crystal; space group; case; method; remark; bulk elastic modulus [GPa]
tetragonal V2InLuO8; I-4, #82; -; DFT (PBEsol); -; 161
monoclinic Na2AsInTe4; P2/m, #10; -; MACE-MPA-0 (machine-learned potential); -; 27
CuGaSTe; I212121; -; SevenNet-l3i5 (machine-learned potential); -; 59
cubic BiOsNb; F-43m, #216; -; PET-OMat-S (machine-learned potential); -; 158
tetragonal V2ScYO8; I-4, #82; -; DFT (PBEsol); -; 161
orthorhombic Li4Na2PSb; Pmm2, #25; -; optPBE-vdW; -; 23
NbSiSb; P4/nmm; -; DFT (PBEsol); -; 147
Y3AgAl5; P-62m; -; PET-MAD-S 1.6 (machine-learned potential); -; 72
ZrAg2In; P2/m; -; r2SCAN meta-GGA; doubtful; 93
rhombohedral RhYH6; R-3m, #166; -; SevenNet-0 (machine-learned potential); -; 72
orthorhombic In3Sc2N5; Imm2, #44; -; DFT (PBEsol); -; 140
tetragonal ZnRuLaB2; I-4m2, #119; -; HSE12s; -; 111
tetragonal Mg2BC2; I4/mmm, #139; -; DFT (PBEsol); -; 108
rhombohedral CsIF6; R-3m, #166; -; HSE06 hybrid DFT; -; 7
orthorhombic NiCo2Zr2; Immm, #71; -; PET-OMat-S (machine-learned potential); -; 153
hexagonal Al5V; P6_322, #182; -; PET-OMAD-S (machine-learned potential); -; 119
monoclinic ZnHg3SeS2Te; Cm, #8; -; DFT-LDA; -; 60
marcasite FeTe2; -; pressure: 4.5 GPa; r2SCAN meta-GGA; -; 120
monoclinic AlGa2ScSb4; C2/m, #12; -; MACE-MPA-0 (machine-learned potential); -; 45
tetragonal NiIrMo2; P4/mmm, #123; -; PET-OMat-S (machine-learned potential); -; 267
orthorhombic LaScSi2; Amm2, #38; -; PET-OMat-S (machine-learned potential); -; 75
tetragonal Nb2TaSb3; I4_1md, #109; -; MACE-MPA-0 (machine-learned potential); -; 149
tetragonal Sc2ZnGeN4; I-4, #82; -; PET-MAD-S 1.6 (machine-learned potential); -; 156
InAl3N2As2; Cm; -; MACE-MPA-0 (machine-learned potential); -; 84
tetragonal InSc2YN4; P4/mmm, #123; -; PET-MAD-S 1.6 (machine-learned potential); -; 181
Al2TeSeAt2; P-1; -; PET-MAD-S 1.6+D3(BJ) (machine-learned potential); -; 16
orthorhombic Hg4MgSTe4; Imm2, #44; -; N12; -; 40
monoclinic HgSb2Se2Cl2; C2/m, #12; -; optB88-vdW; -; 30
tetragonal PdMg2; I4/mcm, #140; -; DFT (PBEsol); -; 65
monoclinic Tl2Na3Br5; C2/m, #12; -; PET-MAD-S 1.6 (machine-learned potential); -; 19
Na2AgCuSe2; P-6m2; -; PET-OMat-S (machine-learned potential); -; 33
tetragonal Ag4NaCl5; I4/mmm, #139; -; DFT (PBEsol); -; 49